Simulation summary

Within r2SCAN+rVV10, the band of the rock of CH3 bonded to Si (mixed with the bend of OH bonded to Si; antisymmetric Si-C stretch of CH3 bonded to Si; the highest in wavenumber of 3 such; 14 modes per cell) on α-cristobalite SiO₂(101) with 2.4 trimethylsilyl-capped oxygen atoms and 2.4 OH groups per nm² (computational cell 1.6 nm² in area) (remark: one of several forms of this termination) is found to have a share of the named motion in the band of 61 %. The band of the rock of CH3 bonded to Si (the highest in wavenumber of 3 such; 3 modes per cell) at the reacting site after the step N-H* + SiMe3(NMe2) → N-SiMe3* + HNMe2 on NH₂/H-terminated Si(100)-(2×1) (one of each per dimer, all NH₂ on the same side of the dimer row) (computational cell 1.2 nm² in area) was studied in r2SCAN+rVV10 (remark: the product may have lower forms), where its share of the named motion in the band equals 71 %. The band of the umbrella of CH3 bonded to N (mixed with the antisymmetric deformation of CH3 bonded to Si; 2 modes per cell) at the reacting site after the step N-H* + SiMe3(NMe2) → N-SiMe2(NMe2)* + CH4 on β-Si₃N₄(0001) covered with NH₂ (6.0 nm⁻²) and NH (6.0 nm⁻²) (computational cell 1.5 nm² in area) was studied in r2SCAN+rVV10 (remark: the product may have lower forms), where its share of the named motion in the band equals 73 %.